Calculated properties

HfSnO4 in P-4m2 by PW91 => energy of formation -2.48 eV/atom